First-principles data

(001)-oriented CoAl6 surface (Immm, orthorhombic), 9.8 Å thick by GGA-PBE => work function Φ 4.13 eV
Sn, slab cut parallel to the (100) plane, ~9 Å thick by GGA-PBEsol => work function Φ 4.19 eV
(10-10)-oriented Ti3CN2 surface (P-3m1, trigonal), 5.2 Å thick by DFT-LDA => work function Φ 3.79 eV
TiCrC2 (R-3m), (10-10) surface, 4.3 Å film by GGA-PBEsol (remark: doubtful) => work function Φ 4.06 eV
ZrCuSi2 (P4/nmm), (100) surface, 7.4 Å film by GGA-PBEsol => work function Φ 4.39 eV
CoFe, slab cut parallel to the (110) plane, around 8 angstroms thick, outermost iron swapped out for aluminum by RPBE => work function Φ 4.44 eV
(11-20)-oriented ordered Hf0.5Zr0.5N surface (P-6m2, hexagonal), 9.4 Å thick by GGA-PBEsol => work function Φ 3.88 eV
FeSb2 (Pnnm), (010) surface, 9.6 Å film by GGA-PBEsol (remark: doubtful) => work function Φ 4.68 eV
(11-20)-oriented Si3C surface (R3m, rhombohedral), 6.8 Å thick by GGA-PBE => work function Φ 4.75 eV
(010)-oriented PtNiCu2 surface (C2/m, monoclinic), 6.6 Å thick by GGA-PBEsol => work function Φ 4.75 eV
(010)-oriented AuCuSn2 surface (Imm2, orthorhombic), 5.2 Å thick by GGA-PBEsol => work function Φ 4.45 eV
(001)-oriented FeB-type HfSi surface, 10.5 Å thick by PBE+SOC => work function Φ 4.05 eV